Calculated properties

## an O vacancy near the interface of HfO2/SiO2 on Si(001) (model 2), 2.0 Å into the amorphous HfO2 from interface 3, the second interface of SiO2 with HfO2, at a site bonded to 3 Hf
TASK results
remark: one site in one model; one charge is only metastable; the defect moves or rebonds away from this site; a nearby site is lower; a lower state of another sort isn't counted; a lower structure may be missing; the same calculation in HSE06 missed its lab check
trap energy ET − EV for the +2/+1 transition, referenced to the Si valence band: 2.92 eV